[DFT-r2SCAN] LiNiO2 (space group Cc, monoclinic): spin polarisation of the current along its most favourable direction = 0.0 %, maximal altermagnetic spin-splitting energy = 0.00 eV, mean altermagnetic spin-splitting energy ⟨ΔE⟩ = 0.000 eV, energy of the lowest non-altermagnetic order relative to the lowest altermagnetic order = -1.8 meV per magnetic atom
[r2SCAN0] F4Ga2O4S (space group I222, orthorhombic): magnetization M = 0.00 μB per atom
[r2SCAN+rVV10] ILaTe (space group P2_1/c, monoclinic): theoretical lowest direct bandgap = 1.92 eV
[r2SCAN+U] Cl2F4K2Mn (space group I4/mmm, tetragonal): volume = 21.1 Å^3/atom
[PBEsol+DMFT at 600 K] CrLiSe2 (space group P-3m1, trigonal), double counting: following, kelvin: 600: minimum of the magnetic-ion character at the VBM and at the CBM (DMFT, 0 if gapless or if the gap is set by a wide band) = 40 %, mean persistent Cr moment (DMFT) = 3.2 μB
[DFT-r2SCAN] Cr2Mn3Se6 (space group R-3, rhombohedral): theoretical bandgap = 0.63 eV
[DFT-r2SCAN] IrLaPb (space group P-62m, hexagonal): bulk modulus B = 103 GPa
[DFT-PBE] CrN3U2 (space group Immm, orthorhombic): max. atomic moment = 1.03 μB, magnetic polarization J = 0.31 T, magnitude of the spin polarization at the Fermi level = 34 %
[r2SCAN+U] FeNaO6Pd2 (space group P2_1/m, monoclinic): magnetization M = 0.00 μB per atom
[DFT-r2SCAN] Li2Mg5Ni3O10 (space group P-1): volume = 8.9 Å^3/atom
[DFT-r2SCAN] Cl3KMg (space group P4/mbm, tetragonal): magnetization M = 0.00 μB per atom
[r2SCAN+rVV10] Cl2H2OSe (space group P1, triclinic): E_form = -0.66 eV per atom
[PBEsol+DMFT at 600 K] CsFeO2 (space group I-42d), double counting: following, kelvin: 600: minimum of the magnetic-ion character at the VBM and at the CBM (DMFT, 0 if gapless or if the gap is set by a wide band) = 43 %
[r2SCAN+rVV10] O5TeTl4 (space group P-1, triclinic): volume = 18.0 Å^3/atom
[r2SCAN+U] Ca4FeO5 (space group C2/m, monoclinic): max. atomic moment = 3.50 μB, magnetic polarization J = 0.00 T, E(lowest non-FM order) − E(FM) = -14.6 meV per magnetic atom
[DFT-PBE] B2ErNi (space group Pnma, orthorhombic): volume = 11.5 Å^3/atom